Simulation summary

We ran HSE06@PBE on Ba2F3H3Na2 [P-4m2, No. 115] (under 12 GPa pressure) and found that its calculated electronic band gap is 4.84 eV.
When Hf3TiC4 [Pmmm] is calculated with r²SCAN, the DOS near E_F (about ±0.2 eV) is 0.122 states/eV per atom.
When ordered Mg0.75Zn0.25Se [Pm-3m, No. 221] is calculated with PBEsol (remark: doubtful), the DOS near E_F (about ±0.2 eV) is 0.036 states/eV per atom.
When RuSi [F-43m] is calculated with WC, the V/N is 18.3 Å3/atom.
We ran HSEsol on HfS2Se2Zr [P-3m1, No. 164] ((0001)-plane biaxial strain: -1%) (remark: doubtful: the step to a band edge, which was taken from another method's bands, may not hold here) and found that its calculated electronic band gap is 0.45 eV.
When ordered Sc0.75Al0.25N [Pmmm, No. 47] ((100) in-plane biaxial strain of +1.5%, no out-of-plane cell relaxation) is calculated with HSE03, the calculated E_g^dir is 1.200 eV.
We ran PBEsol on IrAl3 [Pm-3m] and found that its lowest zone-center optical phonon frequency (negative if imaginary) is 135.4 cm⁻¹.
We ran PBEsol on PtS7SeSn3 [R3m, No. 160] (under uniaxial strain of +0.5% in the [0001] direction) and found that its hole effective mass (harmonic mean over directions) is 0.876 mₑ, its energy difference ΔE with respect to the unstrained lattice is 0.167 meV per atom and its uniaxial stress (tension positive) is 0.468 GPa.